## CdPbSe<sub>2</sub> (P-4m2)
WC results
theoretical band-gap energy: 0.82 eV